Sc3In2N5 in I4/mmm, (110) surface, 4.5 Å film; vdW-DF-C09; calculated VBM–CBM gap 0.61 eV
Ta2O5 in Pmmn; HSE06@PBE; calculated VBM–CBM gap 4.00 eV [experiment: Ta2O5 (phase not stated): band gap 4.0 eV (n-type)]
PtF4(010) surface in No. 43, 9.6 Å thick film; WC; calculated VBM–CBM gap 0.00 eV
ordered SnS1.75Se0.25 in No. 6; optB88-vdW; calculated VBM–CBM gap 1.00 eV
Co6TiSi3Ge3 in No. 156; DFT-LDA; calculated VBM–CBM gap 0.00 eV
ilmenite CdSnO3 in R-3, (0001) surface, 9.9 Å film; GGA-PBE; calculated VBM–CBM gap 1.85 eV [experiment: bulk CdSnO3 (ilmenite, R-3): band gap 3.07 eV]
WMoTa2O11 in No. 160; r²SCAN; calculated VBM–CBM gap 3.12 eV
Ti2ZrHfO8 in No. 47; HSE03; calculated VBM–CBM gap 3.10 eV
2H-WTe2, two-dimensional (2D) nanosheet, 3-layer slab; HSE06@PBE; calculated VBM–CBM gap 1.32 eV [experiment: WTe2 (1T', 6-layer polytype): band gap 0.06 eV (quantum spin Hall monolayer on bilayer graphene/6H-SiC, ARPES)]
NiO2 in I4/m, (110) surface, 20.0 Å film; GGA-PBEsol; calculated VBM–CBM gap 0.00 eV
ordered AlP0.5Sb0.5 in No. 160; WC; calculated VBM–CBM gap 0.36 eV
Li6Cl4IBr in No. 65; PBE0; calculated VBM–CBM gap 7.03 eV
Pb3S2Se(10-10) surface in No. 164, 14.6 Å thick film; RPBE; calculated VBM–CBM gap 0.81 eV
ordered In0.75Al0.25As(010) surface in No. 8, 8.4 Å thick film; revTPSS; calculated VBM–CBM gap 1.13 eV
WNbSe4 in No. 8, two-dimensional (2D) nanosheet, 2-layer slab; rev-vdW-DF2; calculated VBM–CBM gap 0.00 eV
InCuTe2(11-20) surface in No. 156, 8.8 Å thick film; HSE; calculated VBM–CBM gap 0.94 eV [experiment: bulk InCuTe2 (chalcopyrite, I-42d): band gap 0.95 eV (298 K)]
ScTaO4 in C2/c; HSE03; calculated VBM–CBM gap 5.13 eV
In2Ga2As3Sb in Amm2; GGA-PBEsol; calculated VBM–CBM gap 0.00 eV
Nb2Ta2Sr5O15 in No. 164; HSE06@PBE; calculated VBM–CBM gap 4.96 eV
Bi2Cs3AsF18 in No. 147; SCAN; calculated VBM–CBM gap 3.69 eV
ordered Hf0.5Ti0.5Si2(110) surface in No. 22, 8.5 Å thick film; DFT-LDA; calculated VBM–CBM gap 0.00 eV
SO6I2 in No. 15, two-dimensional (2D) nanosheet, 2-layer slab; GGA-PBEsol; calculated VBM–CBM gap 1.96 eV
ZnTiTaSi in No. 69; RPBE; calculated VBM–CBM gap 0.00 eV
Sr, (10-10)-oriented slab, t ≈ 7 Å, outermost Sr atoms replaced with La; HSE03; calculated VBM–CBM gap 0.00 eV